DFT results

| Crystal | Method | Remark | Reaction energy (each species adsorbed separately) [eV] |
|---|---|---|---|
| the reaction CH3NC* + O* → CH2NC* + OH* on Mo(110) | rev-vdW-DF2 | not checked against measurements | 1.13 |
| bond scission of adsorbed CHCHCCHCHO that gives CCHCCHCHO* and H* on ruthenium (0001) | r²SCAN+rVV10//rev-vdW-DF2 | not checked against measurements | -0.29 |